Calculated properties

r2SCAN with a full core hole gives an O atom (of a hydroxyl; neighbours Zn at 2.02 Å (which has 4 O), Zn at 2.12 Å (4 O), In at 2.15 Å (5 O); H at 0.978 Å; 0.98 Å from the defect) at interstitial H (charge +1; as a hydroxyl; nearest metals Zn at 2.3 Å, Zn at 2.4 Å, In at 2.6 Å, Zn at 2.7 Å and Ga at 2.9 Å) in low-density non-crystalline InGaZnO4 (mass density 4.75 g/cm³) (1 eV broadening, energy scale calibrated to ZnO's measured peak) (remark: not checked against measurements; a learned potential made the glass) an absolute height of the 1st of 3 peaks in the oxygen K-edge absorption spectrum of 1.47 Mb, a X-ray absorption cross-section σ at the 2nd of 3 O K-edge peaks of 1.08 Mb and an O K-edge XANES intensity at the top of peak 3 of 3 (as a cross section) of 0.46 Mb.